Calculated properties

Calculations on the (110) surface of Y$_4$ThN$_5$ (No. 139) with DFT (r2SCAN) yield a surface energy σ of 1.08 J/m^2.
Calculations on Sc$_3$Cu (No. 62) with DFT (r2SCAN) yield a V/N of 20.9 A^3/atom.